Compound & Space group & Case & Functional & Result \\
\hline
B₅PAs₃Sb & No. 160 & biaxial ε∥ = +0.5%, (0001) plane & GFN1-xTB (tight binding) & theoretical E_gap 1.08 eV \\
AlKSeTe & No. 4 & - & PET-OMat-S (machine-learned potential) & shear modulus (VRH average) 10.63 GPa; Hill Young's modulus EH 27.44 GPa; highest Γ-point phonon frequency of the simulation cell 364.7 cm^-1; ΔE relative to the I212121 configuration -14.30 meV/atom; Poisson's ratio (Voigt–Reuss–Hill average) 0.290; vL (polycrystal) 3.260 km s⁻¹ \\
Ti₂SiN & No. 166 & in the Ti₂GeN lattice & HSE06 & DOS within ~0.2 eV of EF 0.532 states/eV per atom; avg. Fermi velocity vF 4.939 10⁵ m/s \\
Hf2PtSi2 & C2/m & on the lattice of Hf2NiSi2 & HSE06 & theoretical E_gap 0.00 eV \\